First-principles data

SiHCl₂I structure | Our DFT code (rVV10) | E_lattice 66.1 kJ/mol | molar volume V_m 80.8 cm³/mol | volumetric mass density 2.81 g/cm3
SiF₂I(CH₃) structure | Quantum ESPRESSO (B86bPBE-XDM) | E_lattice 45.4 kJ/mol | molar volume V_m 79.8 cm³/mol | volumetric mass density 2.61 g/cm3
SnHCl(CH3)2 | VASP (PBE-MBD) | E_lattice 70.3 kJ/mol | molar volume V_m 80.0 cm³/mol
SiFBr2(CH3) | VASP (PBE-MBD) | E_lattice 44.6 kJ/mol
CClI(CH3)(CN) | VASP (PBE-MBD) | E_lattice 60.0 kJ/mol | molar volume V_m 92.8 cm³/mol
CH2BrI | VASP (PBE-MBD) | E_lattice 46.5 kJ/mol
SiHFClI structure | Our DFT code (rVV10) | E_lattice 59.7 kJ/mol | molar volume V_m 71.5 cm³/mol | volumetric mass density 2.94 g/cm3
SiHFI₂ structure | VASP (PBE-MBD) | E_lattice 45.6 kJ/mol | molar volume V_m 88.0 cm³/mol | volumetric mass density 3.43 g/cm3
CF(CH₃)₂(CN) structure | Quantum ESPRESSO (B86bPBE-XDM) | E_lattice 54.8 kJ/mol | molar volume V_m 73.1 cm³/mol
CF₂I₂ structure | VASP (vdW-DF2) | E_lattice 66.4 kJ/mol | molar volume V_m 81.4 cm³/mol
SiH₂Br(CH₃) structure | VASP (PBE-MBD) | E_lattice 41.5 kJ/mol | molar volume V_m 67.2 cm³/mol
CH₂Br₂ structure | r²SCAN-D4 | E_lattice 48.4 kJ/mol
CH2FCl | Quantum ESPRESSO (B86bPBE-XDM) | E_lattice 33.7 kJ/mol | molar volume V_m 40.6 cm³/mol | volumetric mass density 1.69 g/cm3
SnHClBr(CH₃) structure | r²SCAN-D4 | E_lattice 68.4 kJ/mol | molar volume V_m 84.0 cm³/mol
SiH3F | r²SCAN-D4 | E_lattice 30.3 kJ/mol | molar volume V_m 37.3 cm³/mol | volumetric mass density 1.34 g/cm3
GeH3Br | VASP (PBE-MBD) | E_lattice 43.1 kJ/mol | molar volume V_m 52.3 cm³/mol | volumetric mass density 2.97 g/cm3